Calculated properties

Within r2SCAN+rVV10, the etch step *Cu + *OH + HBr(g) → *Cu-Br + H2O(g) (HBr turning OH into H2O; once the site has reacted with 1 HBr) on bare Cu2O(111) (1.24 nm² cell) (remark: the surface is metastable, as it has a lower form) is found to have a product Cu-Br bond length (new bond) of 2.24 Å.